crystal; system; method; remark; quadrupole coupling C_Q of ¹⁷O [MHz]
reduced-density amorphous InGaZnO4 (ρ = 4.75 g cm⁻³); O atom (bonded to 2 Ga and 1 Zn at 1.83 to 2.15 Å), defect-free, melt-quenched sample 8; r2SCAN with semicore states; "such values missed their lab check; a learned potential made the glass; the sign means little, as η is near 1"; -3.45